Computed values

We ran r2SCAN+rVV10 on the reaction Si-H* + PH3 → Si-PH2* + H2 on Si0.5Ge0.5(100)-(2×1), with one H on each dimer atom (1.22 nm² cell) (remark: one random arrangement of the alloy) and found that its H-H distance at the transition state (a bond that the reaction forms) is 1.23 Å, its P-Si distance at the transition state (a bond that the reaction forms) is 2.35 Å, its Si-H distance at the transition state (a bond that the reaction breaks) is 1.78 Å, its P-H distance at the transition state (a bond that the reaction breaks) is 1.55 Å and its lower bound on the transition state's imaginary frequency is 1386 cm-1.
When the reaction H* + H* → H2(g) (recombinative desorption) at neighbouring atoms of two dimers in one row (Si-H and C-H) on H-terminated Si(001)-(2×1) (2.36 nm² cell) is calculated with r2SCAN+rVV10, the H-H distance at the transition state (a bond that the reaction forms) is 0.91 Å, the Si-H distance at the transition state (a bond that the reaction breaks) is 2.09 Å, the C-H distance at the transition state (a bond that the reaction breaks) is 1.71 Å and the lower bound on the transition state's imaginary frequency is 774 cm-1.
We ran r2SCAN+rVV10 on the reaction O-H* + AlHMe2 → O-AlMe2* + H2 (first ligand exchange) on α-cristobalite SiO2(101) with 4.9 single silanols per nm² (1.63 nm² cell) and found that its H-H distance at the transition state (a bond that the reaction forms) is 1.19 Å, its Al-O distance at the transition state (a bond that the reaction forms) is 1.89 Å, its O-H distance at the transition state (a bond that the reaction breaks) is 1.13 Å, its Al-H distance at the transition state (a bond that the reaction breaks) is 1.73 Å and its lower bound on the transition state's imaginary frequency is 946 cm-1.
When the reaction AsH2* + H* → AsH* + H2(g) (elimination from an adsorbed fragment; the group's H leaves with the other site's H) at two bonded surface atoms (Si-AsH2 and Si-H) on otherwise H-covered Si(110) (1.25 nm² cell) is calculated with r2SCAN+rVV10, the H-H distance at the transition state (a bond that the reaction forms) is 0.79 Å, the As-H distance at the transition state (a bond that the reaction breaks) is 2.44 Å, the Si-H distance at the transition state (a bond that the reaction breaks) is 2.33 Å and the lower bound on the transition state's imaginary frequency is 318 cm-1.